{"compound": "a shorted capacitor of polar (Pca21) Hf0.5Zr0.5O2 (001) between Ti-ended TiN(111) electrodes", "system": "8 cation planes thick, ordered alloy, rock-salt TiN strained to fit the film, abrupt single-domain model, polarization counted from cubic fluorite, with 1/2 F added for each outermost cation at its top interface, at the bottom electrode", "method": "spin-polarized r2SCAN+rVV10 on geometries relaxed without spin", "remark": "the same calculation in r2SCAN+rVV10 missed its lab check; sensitive to spin; includes any change in the interface's bonding", "change in the electron barrier on polarization switching (pointing away from the electrode minus toward it) [eV]": 0.36}
{"compound": "Pca2₁ Hf₀.₅Zr₀.₅O₂ with Lu on 6.25% and Ta on 6.25% of the cation sites", "system": "unstressed, disorder represented by a single Hf₁₄Zr₁₄Lu₂Ta₂O₆₄ quasirandom cell", "method": "r2SCAN+rVV10", "mean Bader charge of Lu [e]": 2.22, "mean Bader charge of Hf [e]": 2.73, "mean Bader charge of Zr [e]": 2.69, "mean Bader charge of Ta [e]": 3.04, "mean Bader charge of O [e]": -1.35}
{"compound": "perovskite-phase SrTiO₃ with Sr and O vacancies (1 and 1, respectively, per 8 formula units)", "system": "energetically most favorable arrangement found, stress-free monoclinic cell (Cm)", "method": "DD-PBE0 on r2SCAN+rVV10 geometries", "remark": "not checked against measurements", "calculated band gap [eV]": 3.52}
{"compound": "monoclinic (P21/c) Hf0.5Zr0.5O2 with Al on 6.25% of the cation sites and compensating vacancies on 1.56% of the O sites", "system": "clamped to the polar phase's (111) plane at +3% biaxial strain, in its own lowest orientation, one quasi-random Hf15Zr15Al2O63 cell", "method": "DFT-LDA", "remark": "not checked against measurements", "mean static permittivity (at fixed strain)": 20.7, "static permittivity normal to the film (at fixed strain, with its long axis at about 55° to the film's normal, its twofold axis at about 55° to the film's normal and the normal within its obtuse angle)": 19.0, "mean optical permittivity": 5.16, "lowest principal static permittivity (at fixed strain)": 16.8, "middle principal static permittivity (at fixed strain)": 20.5, "highest principal static permittivity (at fixed strain)": 24.7}
{"compound": "a parallel bilayer of WSe2 in AbA BcB stacking", "system": "at -1% biaxial strain, sites lettered from the bottom, anions in capitals", "method": "HSE06 on r2SCAN+rVV10 geometries", "remark": "not checked against measurements", "calculated band gap [eV]": 1.96}
{"compound": "indium gallium zinc oxide (InGaZnO₄)", "space_group": "P2/m, monoclinic", "system": "Fᵢ-Hᵢ complex, Ga and Zn ordered in rows, charge +1, spin 1/2, about C1 symmetry, nucleus: F with 2 Zn at 1.96 to 1.99 Å, 1 Ga at 2.02 Å and 1 H at 2.08 Å, part of the defect, 4.31 Å from the atom with the most spin", "method": "PBEsol on HSE06 geometries", "remark": "a lower, rearranged state exists; in a test radical the isotropic part was over 25% off the all-electron value", "isotropic ¹⁹F hyperfine coupling a [MHz]": 19.9, "axial ¹⁹F hyperfine coupling b (A∥ = a + 2b) [MHz]": 34.5}
{"compound": "Si(100) (2×1) reconstructed surface with every dimer atom capped by one H", "system": "reaction Si-H* + MoOF4 → Si-F* + MoHOF3, 1.18 nm² supercell, gas pressure 10 Pa", "method": "transition-state theory on HSE06-D3(BJ)//r2SCAN+rVV10", "remark": "r2SCAN+rVV10 missed its lab check on sticking probabilities; an electron probably moves on adsorption", "Arrhenius activation energy of the reaction from the adsorbed state (250 °C) [eV]": 1.04, "log10 of the rate constant of the reaction from the adsorbed state in s⁻¹ (250 °C)": 2.6}
{"compound": "Mg-substituted polar orthorhombic ZrO₂ with Mg on 3.12% of cation sites and 1.56% of the O sites vacant to compensate it", "system": "(111) film, 0% biaxial strain, one Zr₃₁MgO₆₃ SQS", "method": "DFT-LDA", "remark": "not checked against measurements", "mean static permittivity (at fixed strain)": 24.6, "static permittivity normal to the film (at fixed strain)": 25.1, "mean optical permittivity": 5.41, "static permittivity along the long axis a (at fixed strain)": 21.0, "static permittivity along b (at fixed strain)": 26.3, "static permittivity along the polar axis c (at fixed strain)": 26.6}
{"compound": "SiH₂I₂ on an isolated monolayer of MoS₂", "system": "molecular adsorbate, areal density 0.72 nm⁻²", "method": "HSE06-D3//r2SCAN+rVV10", "remark": "not checked against measurements", "adsorption energy (negative if bound) [eV]": -0.79}
{"compound": "HfO2", "space_group": "Pca21", "system": "C on O's site, charge -1, spin 1/2, on the O site with 4 Hf at a mean 2.18 Å, about C1 symmetry, nucleus: O with 4 Hf at 2.12 to 2.26 Å, 2.53 Å from the atom with the most spin", "method": "DD-PBE0 on HSE06 geometries", "remark": "the electron may be partly the host's own", "isotropic ¹⁷O hyperfine coupling a [MHz]": -32.7, "axial ¹⁷O hyperfine coupling b (A∥ = a + 2b) [MHz]": -10.4, "quadrupole coupling eQVzz/h of ¹⁷O [MHz]": -1.12, "net spin on the atom (in its Voronoi cell) [electrons]": 0.067}
{"compound": "amorphous In-Ga-Zn-O (In:Ga:Zn = 4:1:1)", "system": "O atom (bonded to 4 In; 2.64 Å from the defect) at interstitial H (charge -1; as H on metal; nearest metals Zn at 1.7 Å, In at 2.3 Å, In at 2.4 Å, In at 2.5 Å and In at 3.0 Å)", "method": "HSE06 on r2SCAN geometries", "remark": "such values missed their lab check; a learned potential made the glass; usually not the lowest form at this charge; includes a lasting rearrangement of the glass", "quadrupole coupling C_Q of ¹⁷O [MHz]": -1.89}
{"compound": "reaction BiI(g) + e⁻ → Bi⁺(g) + I⁻(g) + e⁻", "method": "r2SCAN-D4//ωB97X-D3(BJ)", "remark": "not checked against measurements; an atom's spin-orbit lowering may be too small", "thermochemical threshold energy at 0 K [eV]": 6.67}
{"compound": "the gas-phase dissociative electron attachment e⁻ + PH2Et → PH2 + C2H5⁻", "method": "B2GP-PLYP-D3(BJ)//ωB97X-D3(BJ)", "remark": "not checked against measurements", "thermochemical threshold energy at 0 K [eV]": 3.19}
{"compound": "Ge(001)-(2×1):H surface, apart from the reacting sites", "system": "reaction SiH3CH3(g) → SiH3* + CH3* (dissociative adsorption) at the two atoms of one dimer (bare Ge and bare Ge), surface supercell of 2.56 nm²", "method": "r2SCAN+rVV10", "zero-point correction to the activation barrier (from the adsorbed state) [eV]": -0.02, "zero-point correction to the transition-state energy (relative to the separated reactants) [eV]": -0.01, "zero-point correction to the adsorption energy before reaction [eV]": 0.02, "zero-point correction to the reaction energy (from the separated reactants to the product) [eV]": 0.02}
{"compound": "ordered Hf₀.₅Zr₀.₅O₂", "space_group": "Pc, monoclinic", "system": "N_O center, polar orthorhombic phase, Hf and Zr in alternate (001) planes, charge +2, spin 1/2, on the O site with 2 Hf and 1 Zr at a mean 2.11 Å, about C1 symmetry, nucleus: Hf with 7 O at 2.07 to 2.28 Å, 3.1 Å from the atom with the most spin", "method": "hybrid DFT (HSE06)", "net spin on the atom (in its Voronoi cell) [electrons]": 0.008, "net s spin on the atom (in its PAW sphere) [electrons]": 0.001, "net p spin on the atom (in its PAW sphere) [electrons]": 0.001, "net d spin on the atom (in its PAW sphere) [electrons]": 0.006}
{"compound": "wurtzite-structure Zn₀.₆₇Mg₀.₃₃O with 8.33% cation-site occupancy by lanthanum and 4.17% charge-compensating metal-site vacancies", "system": "unstressed, disorder represented by a single Zn₂₆Mg₁₆La₄O₄₈ quasirandom cell", "method": "DFT (r2SCAN)", "remark": "not checked against measurements", "electromechanical coupling kt² [%]": 14.1}
{"compound": "Si(001)-(2×1):H surface, apart from the reacting sites", "system": "reaction Cl* + H* → HCl(g) (recombinative desorption) at neighbouring atoms of two dimers in one row (Si-Cl and Sn-H), surface supercell of 2.36 nm²", "method": "HSE06-D3(BJ)//r2SCAN+rVV10", "remark": "r2SCAN+rVV10 missed its lab check on barriers; the saddle may be that of another motion", "activation barrier [eV]": 2.23, "reverse barrier (from the adsorbed products) [eV]": 0.04, "overall barrier (largest rise from any state to a later one, desorption included) [eV]": 2.55}
{"compound": "polar orthorhombic (Pca21) HfO2 with Si on 6.25% of the cation sites", "system": "(001) film at -3% biaxial strain, one quasi-random Hf30Si2O64 cell, single domain, axis 1 the long one and 3 along the polarization as counted from fluorite", "method": "DFT-LDA", "remark": "not checked against measurements; functionals disagree widely", "piezoelectric constant d33,f of a clamped film (along its normal) [pm/V]": -0.55}
{"compound": "amorphous Al2O3 with 7.2 OH per nm²", "system": "reaction [C2H3O2]* + MoCp2H2 → H* + [C2H3O2]MoH(C5H5)2* (MoCp2H2 = bis(cyclopentadienyl)dihydridomolybdenum) at a full inhibitor layer of acetic acid (bound by AcOH + OH* → C2H3O2* + H2O; 5.4 per nm²), 1.11 nm² cell, gas at 10 Pa", "method": "transition-state theory on ωB97M-V//r2SCAN+rVV10", "remark": "not checked against measurements; a higher saddle may lie on the way; an unconfirmed saddle; one patch of a glass that a learned potential made; other bonds change too; the product can fall back, so it assumes a further step that takes 1 s; the reference layer relaxed to a lower form; the slab has a lower form; with estimated vibrations", "log10 of the net rate per site in s⁻¹, ignoring competing reactions (150 °C)": -31.9, "log10 of the net rate per site in s⁻¹, ignoring competing reactions (250 °C)": -26.0, "log10 of the net rate per site in s⁻¹, ignoring competing reactions (350 °C)": -23.1}
{"compound": "amorphous SiO₂ with 4.1×10¹⁴ OH/cm²", "system": "reaction OH* + pyrrole → NC4H4* + H2O, supercell area of 1.45 nm²", "method": "HSE06-D3(BJ)//r2SCAN+rVV10", "remark": "r2SCAN+rVV10 missed its lab check on barriers; an approximate top, which may be no true saddle; one patch of a glass that a learned potential made; the slab has a lower form", "transition-state energy (relative to the separated reactants) [eV]": 0.82}
{"compound": "Si-O scission by OH⁻ (aqueous, HSQ cluster model SiH₃-OSiH₃)", "system": "explicit solvation by 3 further H2O, 1 mol dm⁻³ etchant, by an associative mechanism", "method": "DLPNO-CCSD(T)/CBS//B3LYP-D4 plus ωB97M-V/SMD solvation", "remark": "this method missed its lab check", "Gibbs energy of the reactant complex relative to the separated reactants (25 °C) [kJ/mol]": 39.1, "Gibbs energy of the intermediate relative to the separated reactants (adduct, 25 °C) [kJ/mol]": 7.5, "Gibbs energy of the second transition state relative to the separated reactants (Si-O breaks, 25 °C) [kJ/mol]": 25.4, "Gibbs energy of the product complex relative to the separated reactants (25 °C) [kJ/mol]": -5.7}
{"compound": "Ni⁺ + C₂H₄ + 2e⁻ product channel in the electron ionization of gas-phase Ni(C₂H₄)", "method": "ωB97M-V//ωB97X-D3(BJ)", "remark": "not checked against measurements; unsure, as CCSD(T) disagrees", "thermochemical threshold energy at 0 K [eV]": 8.56}
{"compound": "pristine RuAl(110)", "system": "W atom (in Cl3W; bonded to 3 Cl, and to 2 Ru and 2 Al of the surface) of reacted WCl5 (split into Cl3W (on Al and Ru) and 2 × Cl (on Al and Ru)), coverage 1.00 × 10¹⁴ cm⁻²", "method": "RPBE ΔSCF on r2SCAN+rVV10 geometries", "remark": "its lab check passed, but had no case like this; its calibration, in a metal, may not carry over; other products may be lower; less sure for a transition metal in a compound", "core-level W 4f7/2 binding energy (from the Fermi level, calibrated to one measured line) [eV]": 32.53}
{"compound": "gas-phase reaction GeH2Me2 → GeHMe2 + H", "method": "ωB97M-V//PBE0-D3(BJ)", "bond dissociation enthalpy at 298 K [kJ/mol]": 354.2, "Gibbs energy of reaction at 298 K and 1 bar [kJ/mol]": 317, "Gibbs energy of reaction at 500 K and 1 bar [kJ/mol]": 291, "Gibbs energy of reaction at 700 K and 1 bar [kJ/mol]": 265}